When CaCrMnP₂ (I4̄m2) is calculated with PET-OMat-S (machine-learned potential), the cell volume per atom is 15.8 Å³ per atom.
We ran PBEsol on Sr₄PtAu (P1̄) and found that its cell volume per atom is 39.0 Å³ per atom.